First-principles data

With TASK on r2SCAN geometries, we obtain for manganese-doped 4H-SiC (P6_3mc) containing 3.0×10²¹ cm⁻³ of substitutional Mn_Si (6.25% of that sublattice) (periodic supercell, dopant charge state q = 0, k site next to 4 C, undoped r2SCAN cell parameters, site point group 3m, SOC not included) (remark: not checked against measurements; another form is close in energy, and other methods may prefer it) a calculated mean energy of the third-lowest majority-spin impurity band in the gap above the valence band edge of 1.94 eV, a calculated bottom of the third-lowest majority-spin impurity band in the gap (above the valence band edge) of 1.67 eV, a calculated top of the third-lowest majority-spin impurity band in the gap (above the valence band edge) of 2.22 eV, a filling of the third-lowest majority-spin impurity band in the gap of 0.0 %, a share on Mn of the third-lowest majority-spin impurity band in the gap of 41 % and a share on Mn's neighbors of the third-lowest majority-spin impurity band in the gap of 40 %.